crystal, symmetry, system, theory, remark, result
Au2CuNi3Sn6, P-3m1, -, DFT-HSE06, -, density of states within about 0.4 eV of the Fermi level 0.322 states/eV per atom
AuNi2PtSc4(11-20) surface, R-3m, slab thickness = 4.6 Å, DFT-HSE06, -, work function 3.31 eV
TiCu2Al, Fm-3m, "Zr substituting for Ti, 1 in 8", N12, -, substitution energy -0.16 eV
WOCl4 (tungsten tetrachloride oxide), I4, "vanadium replacing tungsten, substitution level 1/5", r2SCAN+rVV10, -, lattice constant a 8.393 Å; lattice constant c 3.887 Å; mean distance from the doped site to its nearest neighbour 1.632 Å; change in volume per atom -0.462 %
CrIr3, Pmmn, -, DFT-r2SCAN, -, volume 13.5 Å³/atom
Zr4Ti2NbN7, R-3m, -, DFT-PBEsol, -, elastic constant C33 457.8 GPa; elastic constant C44 206.3 GPa; Poisson's ratio (Hill average) 0.255
AsO3Sb, -, "neutral antimony vacancy in a sheet, calculated in a cell of 30 atoms", DFT (LDA), doubtful, electron affinity 5.93 eV
Pt2Sc, Fddd, -, HSE12, -, density of states within about 0.4 eV of the Fermi level 0.253 states/eV per atom
VAl2Fe, Fmmm, -, DFT-PBEsol, doubtful: the cell and its end members may not have kept one structure, energy of mixing from VAl3 and VFe3 in the I4/mmm structure 68.15 meV/atom
GaN4Sc3, C2/m, "neutral nitrogen vacancy (next to 2 Ga and 4 Sc), relative to the pure elements, supercell of 32 atoms", r2SCAN+D3(BJ), -, formation energy 3.50 eV
Al5Ir4Pt, P4/mmm, -, r2SCAN+SOC, doubtful: it includes the strain energy of another functional's geometry, formation energy -0.99 eV/atom
Hf3ZrC4, Pm-3m, "neutral C vacancy (next to 4 Hf and 2 Zr), 32-atom cell", mBEEF, -, density of states within about 0.4 eV of the Fermi level 0.174 states/eV per atom
La2Pt3Sn4Zn, P-4m2, -, DFT-PBEsol, -, volume 22.2 Å³/atom
C2KNa(010) surface, Pnma, slab thickness = 5.4 Å, SCAN+rVV10, -, ionization potential 4.31 eV
AsMgPSi, -, "(010)-oriented film, ~8 Å thick ({110} of the parent tetragonal lattice)", DFT-HSE06, -, ionization potential 5.68 eV
HgTlCl, -, "(100) film, about 9 Å thick (on the ordered crystal's own axes), with F for the outermost Cl", DFT (LDA), -, calculated band gap 1.25 eV